{"compound": "KPH2", "space_group": "P21/m", "method": "r2SCAN+rVV10", "dn_avg/dP [10⁻³ per GPa]": 34.45, "largest longitudinal-mode acousto-optic figure of merit [10⁻¹⁵ s³/kg]": 29.53, "maximum n⁷p²/(ρv) for Brillouin scattering [10⁻⁹ m² s/kg]": 728.3}